Q: What does OFR2 give for FeCo3B4 [Pm, #6]?
A: The net spin moment is 0.12 μ_B/atom.